(101̄1) ordered Hf₀.₂₅Zr₀.₇₅Ru surface (R3̄m, rhombohedral), terminated by half a plane of Hf, with Ru beneath
functional: r²SCAN
surface energy per unit area: 2.64 J m⁻²

(101) HoAu₄ surface (I4/m, tetragonal), Au-terminated, with Au and Ho beneath
functional: r²SCAN
surface energy per unit area: 1.30 J m⁻²

(101̄) WAs₂ surface (C2/m, monoclinic), As-terminated, with As and W beneath
functional: r²SCAN
surface energy per unit area: 0.88 J m⁻²

(111) Ba₂InTaO₆ surface (Fm3̄m, cubic), terminated by half a plane of In, with BaO₃ beneath
functional: r²SCAN
surface energy per unit area: 1.66 J m⁻²

(101̄1) ordered Ga₀.₅Al₀.₅O surface (R3̄m, rhombohedral), terminated by half a plane of Ga, with O beneath
functional: r²SCAN
surface energy per unit area: 1.64 J m⁻²

(001) Ti(CO₃)₂ surface (P2₁/c, monoclinic), terminated by half a plane of O, with C, 2 O, Ti, 2 O, C and 2 O beneath
functional: r²SCAN
surface energy per unit area: 0.55 J m⁻²

(112) SrMgGa₃ surface (I4̄m2, tetragonal), Ga-terminated, with SrMgGa beneath
functional: r²SCAN
surface energy per unit area: 0.83 J m⁻²

BaNi2P4 (I4/mmm), (110) surface, ending in half a plane of Ba over 2 P
functional: r²SCAN
surface energy per unit area: 0.66 J m⁻²